First-principles data

[optB86b-vdW] K2PdTl2 in Cmce: net magnetization = 0.00 Bohr magnetons per atom
[r2SCAN] ordered Hf14.5Ti0.5O16N9 in Cm (remark: the magnetic order is undecided): net magnetization = 0.03 Bohr magnetons per atom
[r2SCAN+rVV10] K2TcO3F3 in P3m1: atomic volume = 14.2 Å^3/atom
[r2SCAN] Y8O12F2 in P-1: net magnetization = 0.00 Bohr magnetons per atom
[HSE06] HfAg2O3 in P6322: theoretical band-gap energy = 2.75 eV
[r2SCAN+rVV10] Mg3Se2S in C2: atomic volume = 24.8 Å^3/atom
[r2SCAN] ordered Zr2W1.5Mo1.5Re in C2/m: theoretical band-gap energy = 0.00 eV
[r2SCAN] Heusler FeCo2Ge (110), slab: large: E_ads(O) from r2SCAN = -0.32 eV
[r2SCAN+rVV10] Hg23Mg7CuGdTe32 in Cm: atomic volume = 34.3 Å^3/atom
[G0W0 with spin-orbit coupling] Lu2Sc2O6H2Se in R-3m: theoretical band-gap energy = 3.00 eV
[r2SCAN] Pt3NiCs2Ge4 in P1: formation enthalpy = -0.37 eV per atom
[r2SCAN+rVV10] ordered BeTe0.25Se0.75 in I-42m: bulk modulus B0 = 75 GPa
[the study of a defect (r2SCAN, along one configuration coordinate)] Sr3SbBr3 in I4132, selenium-on-bromine substitution (Se_Br): HR factor of the defect = 35.6, room-temperature linewidth of the acceptor emission band = 0.38 eV
[r2SCAN+U] MgCoO2 in P4/m: formation enthalpy = -2.14 eV per atom
[r2SCAN] Li4CuGaSe4 in P21/m: formation enthalpy = -1.05 eV per atom
[r2SCAN] Pt9MnNa2Si5 in C2: atomic volume = 17.9 Å^3/atom
[r2SCAN] ordered Cs2Li2CuGaSe2.5S1.5 (10-1) in C2: surface energy γ = 0.43 J/m²
[r2SCAN] NiCo2W2TaB3 in P21/c: net magnetization = 0.00 Bohr magnetons per atom
[r2SCAN] CaSrKNF2 in P21/m: atomic volume = 17.6 Å^3/atom
[r2SCAN] Li4SrO in P4/nmm, (001) surface: adsorption energy of intact NH3 (r²SCAN) = -0.52 eV
[r2SCAN] PtNiFe in Imm2: bulk modulus B0 = 216 GPa
[r2SCAN+U+rVV10] Co2O3 in C2/c: atomic volume = 10.8 Å^3/atom
[r2SCAN] Ir5CoMg2B2 in P4/mbm: mass density = 14.16 g/cm³, ΔE vs. competing phases = -34 meV atom⁻¹, cohesive energy per atom = 6.05 eV per atom, D(EF) = 0.35 per eV per atom
[HSEsol] MgNaRb13Ge16 in P21/c: net magnetization = 0.00 Bohr magnetons per atom
[r2SCAN+rVV10] orthorhombic LaYO3 in Pnma: bulk modulus B0 = 148 GPa
[r2SCAN] Co2SiP in P21/c: mass density = 6.49 g/cm³, ΔE vs. competing phases = 18 meV atom⁻¹, cohesive energy per atom = 4.87 eV per atom, D(EF) = 0.14 per eV per atom
[r2SCAN] SnZr2C MAX phase: atomic volume = 18.1 Å^3/atom
[r2SCAN] Ti3Te2O12 in P312: ion-clamped dielectric constant (r²SCAN) = 4.85
[HSE06+D3] CsRe8Te8Se8Cl31 in P1: atomic volume = 26.9 Å^3/atom
[r2SCAN+rVV10] Ti3ON in R3c: mass density = 5.22 g/cm³, ΔE vs. competing phases = 47 meV atom⁻¹, cohesive energy per atom = 6.49 eV per atom, D(EF) = 0.58 per eV per atom
[r2SCAN+U] Ti4MnSr3O12 in P42/nmc (remark: the magnetic order is undecided): maximum local moment m_max = 4.35 Bohr magnetons, spontaneous magnetization = 0.25 T, energy by which FM order is favored over the best competing order = 0.0 meV per magnetic atom
[a hydrogen-like model (on r2SCAN's band mass)] Al2MgSiN4 in I-42m, interstitial sodium (Na_i) (remark: a hydrogen-like estimate): depth of the donor charge transition level from the CBM = 0.08 eV, depth of the defect's deepest level from the nearer band edge = 0.08 eV